* KBaBiPoO6 (P21/m, monoclinic): hybrid DFT (HSE06) calculated band gap with spin-orbit coupling 0.00 eV
* WMo3 (P4/mmm, tetragonal): DFT (r2SCAN) calculated band gap with spin-orbit coupling 0.00 eV